Simulation summary

Within rev-vdW-DF2, o-trizirconium tetranitride is found to have a closest N–N separation of 2.661 angstrom, a shortest nitrogen-zirconium distance of 2.071 angstrom and a closest Zr–Zr separation of 3.048 angstrom. Within DFT (r2SCAN), the Σ5 (310)[001] symmetric tilt grain boundary in rock-salt ZrN is found to have a minimum N-N internuclear distance of 3.07 angstrom, a minimum N-Zr internuclear distance of 2.16 angstrom and a minimum Zr-Zr internuclear distance of 3.09 angstrom. Within DFT (r2SCAN), the (11$\bar{2}$2) twinning boundary in the WC-type phase of TaN is found to have a minimum N-N internuclear distance of 2.73 angstrom, a minimum N-Ta internuclear distance of 2.05 angstrom and a minimum Ta-Ta internuclear distance of 2.81 angstrom. Within DFT (r2SCAN), the Σ13 (431)[-111] symmetric tilt grain boundary in rock-salt TiN is found to have a minimum N-N internuclear distance of 2.56 angstrom, a minimum N-Ti internuclear distance of 1.92 angstrom and a minimum Ti-Ti internuclear distance of 2.61 angstrom. trizinc dinitride (Ia$\bar{3}$, #206) was studied in rev-vdW-DF2, where its closest N–N separation equals 3.333 angstrom, its shortest nitrogen-zinc distance equals 2.000 angstrom and its closest Zn–Zn separation equals 2.712 angstrom. Ta3N5 (Cmcm) was studied in rev-vdW-DF2, where its closest N–N separation equals 2.646 angstrom, its shortest nitrogen-tantalum distance equals 1.954 angstrom and its closest Ta–Ta separation equals 3.006 angstrom. Ta$_{5}$N$_{6}$ (P6$_{3}$/mcm, #193) was studied in rev-vdW-DF2, where its closest N–N separation equals 2.670 angstrom, its shortest nitrogen-tantalum distance equals 2.134 angstrom and its closest Ta–Ta separation equals 2.918 angstrom.